Simulation summary

We ran PBE on WMo2 (#69) (remark: doubtful: it includes the strain energy of another functional's geometry) and found that its formation energy is 0.01 eV per atom.